crystal	system	theory	remark	C_Q(¹⁷O) [MHz]
amorphous InGaZnO4 of low density (4.75 g/cm³)	O atom (bonded to 1 In, 1 Ga and 1 Zn; 3.79 Å from the defect) at an O vacancy holding one H (charge +1; as H on metal; the missing O was bonded to 2 Ga and 1 Zn; nearest metals Zn at 2.0 Å, Ga at 2.5 Å, Ga at 3.3 Å, In at 3.6 Å and In at 3.7 Å)	HSE06 on r²SCAN geometries	such values missed their lab check; a learned potential made the glass; includes a lasting rearrangement of the glass	3.79